Simulation summary

Compound; Space group; Case; Method; Substitution energy E_sub [eV]
tialite (TiAl2O5); -; substitutional Cu impurity at the Al site, substituted fraction x = 1/12; r2SCAN+rVV10; 7.68
Zn2ScGe; P4/mmm; substitutional Si impurity at the Ge site, substituted fraction x = 1/8; HSE06; 0.18